Ga5AsSb4 (Imm2, #44) (+1.5% [100] uniaxial strain, lateral dimensions fixed) was studied in PBE, where its energy relative to the unstrained cell equals 1.582 meV/atom and its uniaxial stress, positive in tension equals 1.295 GPa.
Within SevenNet-l3i5 (machine-learned potential), SnCu2S3 (Cm, #8) (uniaxial strain ∥ [100]: +1%) is found to have an energy relative to the unstrained cell of 0.347 meV/atom and a uniaxial stress, positive in tension of 0.541 GPa.